DFT results

| formula | system | functional | remark | min. N-C bond distance [Å] | distance from N to its farthest bonded C neighbor [Å] | r(N-Hf) [Å] | vertical distance above the highest heavy atom of the adsorbate-free surface [Å] |
|---|---|---|---|---|---|---|---|
| adsorbate-free Ir (111) facet | N atom (bonded to 2 C and Hf) of intact adsorbed HfCp(NMe2)3, surface coverage 0.98 nm⁻² | r2SCAN+rVV10 | partly dissociated, with a bond stretched by over 18% | 1.44 | 1.45 | 2.09 | 4.4 |